Calculated properties

- wurtzite AlN [P63mc], C on N's site next to Ga on Al's site, charge 0, spin 1/2, about C1 symmetry, nucleus: Al with 3 N at 1.87 to 1.89 Å and 1 C at 2.04 Å, 2.04 Å from the atom with the most spin: HSE06 quadrupole coupling eQVzz/h of ²⁷Al 10.5 MHz, field-gradient asymmetry η 0.21, net spin on the atom (in its Voronoi cell) 0.088 electrons, net s spin on the atom (in its PAW sphere) 0.007 electrons, net p spin on the atom (in its PAW sphere) 0.041 electrons, net d spin on the atom (in its PAW sphere) 0.016 electrons
- α-alumina [R3̄c], defect pair of an yttrium-on-aluminum substitution and an yttrium-on-aluminum substitution, charge +2, spin 1, about C1 symmetry, nucleus: Al with 6 O at 1.83 to 1.98 Å, 1.87 Å from the atom with the most spin: DD-PBE0 on HSE06 geometries quadrupole coupling eQVzz/h of ²⁷Al -2.23 MHz, net spin on the atom (in its Voronoi cell) -0.008 electrons
- o-hafnium oxide [Pca2₁], defect pair of a scandium-on-hafnium substitution and an aluminum-on-hafnium substitution, charge -1, spin 1/2, about C1 symmetry, nucleus: Al with 6 O at 1.91 to 2.03 Å, part of the defect, 1.91 Å from the atom with the most spin: r2SCAN on HSE06 geometries (remark: this charge is never the stable one; the electron may be partly the host's own) quadrupole coupling eQVzz/h of ²⁷Al -4.19 MHz, net spin on the atom (in its Voronoi cell) -0.009 electrons
- Si₂N₂O (disilicon dinitride oxide) [Cmc2₁], defect pair of an aluminum-on-silicon substitution and an aluminum-on-silicon substitution, charge 0, spin 1, about C1 symmetry, nucleus: Al with 1 O at 1.68 Å and 3 N at 1.79 to 1.89 Å, part of the defect, 1.86 Å from the atom with the most spin: r2SCAN on HSE06 geometries quadrupole coupling eQVzz/h of ²⁷Al -8.54 MHz, net spin on the atom (in its Voronoi cell) -0.007 electrons
- monoclinic zirconia, defect pair of hydrogen in an interstitial position and an aluminum-on-zirconium substitution, charge +1, spin 1/2, about C1 symmetry, nucleus: Al with 6 O at 1.88 to 2.17 Å, part of the defect, 2.95 Å from the atom with the most spin: PBEsol on HSE06 geometries (remark: a lower, rearranged state exists) quadrupole coupling eQVzz/h of ²⁷Al 6.62 MHz, net spin on the atom (in its Voronoi cell) -0.002 electrons
- rutile (titanium dioxide), defect pair of a gallium-on-titanium substitution and an aluminum-on-titanium substitution, charge -1, spin 1/2, about C1 symmetry, nucleus: Al with 6 O at 1.86 to 1.96 Å, part of the defect, 1.96 Å from the atom with the most spin: DD-PBE0 on HSE06 geometries (remark: this charge is never the stable one) quadrupole coupling eQVzz/h of ²⁷Al -3.14 MHz, net spin on the atom (in its Voronoi cell) -0.006 electrons
- alpha-quartz germanium dioxide [P3₁21], defect pair of a silicon-on-germanium substitution and an aluminum-on-germanium substitution, charge 0, spin 1/2, about C1 symmetry, nucleus: Al with 4 O at 1.70 to 1.87 Å, part of the defect, 1.87 Å from the atom with the most spin: PBEsol on HSE06 geometries (remark: HSE06, which gave the structure, may spread the hole too far) quadrupole coupling eQVzz/h of ²⁷Al 13.4 MHz, net spin on the atom (in its Voronoi cell) -0.010 electrons
- C [Fd-3m], Al on C's site next to Mg on C's site, charge 0, spin 1/2, about Cs symmetry, nucleus: Al with 6 C at 1.88 to 2.26 Å and 1 Mg at 2.16 Å, part of the defect, 1.93 Å from the atom with the most spin: PBEsol on HSE06 geometries quadrupole coupling eQVzz/h of ²⁷Al -7.52 MHz, net spin on the atom (in its Voronoi cell) 0.040 electrons
- zircon (ZrSiO₄), defect pair of hydrogen in an interstitial position and an aluminum-on-silicon substitution, charge -1, spin 1/2, about C1 symmetry, nucleus: Al with 4 O at 1.71 to 1.78 Å, part of the defect, 3.86 Å from the atom with the most spin: DD-PBE0 on HSE06 geometries (remark: this charge is never the stable one) quadrupole coupling eQVzz/h of ²⁷Al -11.9 MHz, net spin on the atom (in its Voronoi cell) 0.001 electrons
- zircon-type hafnium silicate, defect pair of a fluorine-on-oxygen substitution and an aluminum-on-silicon substitution, charge -1, spin 1/2, about Cs symmetry, nucleus: Al with 3 O at 1.70 Å and 1 F at 1.74 Å, part of the defect, 3.84 Å from the atom with the most spin: HSE06 (remark: this charge is never the stable one) quadrupole coupling eQVzz/h of ²⁷Al 15.2 MHz, field-gradient asymmetry η 0.87, net spin on the atom (in its Voronoi cell) 0.001 electrons
- HfZrO₄ (HZO) [Pc], defect pair of a tantalum-on-hafnium substitution and an aluminum-on-zirconium substitution, polar orthorhombic phase, Hf and Zr in alternate (001) planes, charge -1, spin 1/2, about C1 symmetry, nucleus: Al with 5 O at 1.82 to 2.06 Å, part of the defect, 3.86 Å from the atom with the most spin: r2SCAN on HSE06 geometries quadrupole coupling eQVzz/h of ²⁷Al 6.56 MHz, net spin on the atom (in its Voronoi cell) 0.000 electrons